| Formula | Space group | System | measured | Method | Result |
|---|---|---|---|---|---|
| CsRbK2OI2 | I4mm, tetragonal | - | - | r²SCAN+rVV10 | Cs 5p electron count per atom (filled states) 6.0; occupied Cs 5p band center relative to the valence band maximum -8.98 eV; Rb 4p electron count per atom (filled states) 6.0; occupied Rb 4p band center relative to the valence band maximum -11.69 eV; K 3p electron count per atom (filled states) 6.0; occupied K 3p band center relative to the valence band maximum -13.87 eV |
| CaMg5Ga2 | Immm, orthorhombic | - | - | DFT (r2SCAN) | volume per atom 23.0 Å^3/atom |
| CrNi2Pd | P4/mmm, tetragonal | - | - | DFT (r2SCAN) | unsigned quadrupole coupling constant (QCC) of Ni 7.88 MHz; maximum nickel nuclear quadrupole resonance (NQR) frequency 4.29 MHz; principal EFG component Vzz at the Pd site -3.29 ×10²¹ V/m²; Pd quadrupolar asymmetry parameter ηQ 0.21; unsigned quadrupole coupling constant (QCC) of Pd 52.4 MHz; maximum palladium nuclear quadrupole resonance (NQR) frequency 15.6 MHz |
| α-dysprosium(III) sulfide | - | - | - | DFT (r2SCAN) | bulk modulus K 86 GPa |
| VCr2Ir5 | Immm, orthorhombic | - | - | DFT (r2SCAN) | μ0M 0.079 T; spin polarization at the Fermi level -26 % |
| BaRhZn2Ge | P4/mmm, tetragonal | - | - | DFT (r2SCAN) | average Bader volume of Ba 27.5 Å^3; average Bader volume of Rh 21.2 Å^3; average Bader volume of Zn 19.7 Å^3; average Bader volume of Ge 24.6 Å^3 |
| Mg5Pd6Sb | Cmmm | - | - | DFT (r2SCAN) | principal EFG component Vzz at the Sb site 2.38 ×10²¹ V/m²; Sb quadrupolar asymmetry parameter ηQ 0.43; unsigned quadrupole coupling constant (QCC) of Sb 31.2 MHz; maximum antimony nuclear quadrupole resonance (NQR) frequency 9.05 MHz |
| YGeS | P4/nmm, tetragonal | - | - | DFT (r2SCAN) | Y 4d electron count per atom (filled states) 1.9; Ge 4s electron count per atom (filled states) 1.4; Ge 4s-band center vs. EF (occupied states) -8.05 eV; Ge 4p electron count per atom (filled states) 2.7; S 3p electron count per atom (filled states) 4.7; S 3p-band center vs. EF (occupied states) -3.37 eV |
| Ti4InC2Se | P-6m2 | - | - | DFT (r2SCAN) | bulk modulus K 150 GPa |
| Sr3FeO4F | I4/mcm, tetragonal | - | - | r²SCAN+U | effective hole mass parallel to the ab plane 16 m0; hole eff. mass (c direction) 5.8 m0 |
| LiBaF4 | P-1, triclinic | - | - | DFT (r2SCAN) | volume per atom 14.5 Å^3/atom |
| ZrTi3As2 | I4mm, tetragonal | - | - | DFT (r2SCAN) | interband ε2 at 3 eV 11; interband ε2 at 5 eV 10 |
| beta-tridymite silica | P6_3/mmc, hexagonal | - | SiO2 (amorphous, fused silica): bulk modulus = 36.6 GPa | DFT (r2SCAN) | bulk modulus B 158 GPa |
| AgPH2Se4 | P1 | - | - | DFT (r2SCAN) | mh at 5° to [001] 0.84 m0; hole eff. mass (6° from [1−10]) 2.0 m0; hole eff. mass (15° from [111]) 8.6 m0 |
| K2LaPuO4 | P2/m, monoclinic | - | - | r²SCAN shifted to the HSE06 gap | static refractive index n(0) 1.91; electronic part of the relative permittivity (εel) 3.65; n at 589 nm 1.98; birefringence Δn at long wavelengths 0.153; optical anisotropy Δn (589 nm) 0.193; direct absorption onset at α = 1 μm⁻¹ 2.94 eV |
| Sr2Rh3CuSn4 | P-4m2 | - | - | DFT (r2SCAN) | average Bader volume of Sr 19.1 Å^3; average Bader volume of Rh 24.4 Å^3; average Bader volume of Cu 17.7 Å^3; average Bader volume of Sn 23.5 Å^3 |
| RbLiInF5 | C2/c, monoclinic | - | - | DFT (r2SCAN) | minimum lithium–fluorine bond distance d_min 1.91 Å; minimum indium–fluorine bond distance d_min 2.08 Å; minimum rubidium–fluorine bond distance d_min 2.71 Å |
| Mg3RuZn8 | P3m1, trigonal | - | - | DFT (r2SCAN) | small-sphere absorption in water over the 400–700 nm range 8.6 μm²/μm³; small-sphere absorption in water over the 700–1350 nm range 3.1 μm²/μm³ |
| Na2CaZrSe4 | P2/m | - | - | r²SCAN+rVV10 | energy separation between the two highest valence bands 0.12 eV |
| K3Pr2SmO6 | C2/m, monoclinic | - | - | r²SCAN shifted to the HSE06 gap | static refractive index n(0) 1.84; electronic part of the relative permittivity (εel) 3.38; n at 589 nm 1.87; birefringence Δn at long wavelengths 0.092; optical anisotropy Δn (589 nm) 0.100; Abbe number Vd 36 |
| RbTlPbO3 | P2_1/m, monoclinic | - | - | DFT (r2SCAN) | minimum thallium–oxygen bond distance d_min 2.23 Å; minimum lead–oxygen bond distance d_min 2.24 Å; minimum rubidium–oxygen bond distance d_min 2.87 Å |
| Ru2CrSb | Fm-3m, cubic | 99Ru Mössbauer spectroscopy | - | DFT (r2SCAN) | Ru Mössbauer isomer shift with respect to ruthenium metal -0.60 mm/s; Ru quadrupole interaction eQV_zz 0.11 mm/s; principal EFG component Vzz at the Ru site 1.40 ×10²¹ V/m²; Ru quadrupolar asymmetry parameter ηQ 0.00 |
| NbNi4Pd | F-43m, cubic | - | - | DFT (r2SCAN) | interband ε2 at 3 eV 17; interband ε2 at 5 eV 7.7 |
| CsLa3CBr6 | C2/m, monoclinic | - | - | r²SCAN+rVV10 | Cs 5p electron count per atom (filled states) 6.0; occupied Cs 5p band center relative to the valence band maximum -10.45 eV; La 5d electron count per atom (filled states) 1.8; occupied La 5d band center relative to the valence band maximum -3.88 eV; La 4f electron count per atom (filled states) 0.2; occupied La 4f band center relative to the valence band maximum -3.58 eV |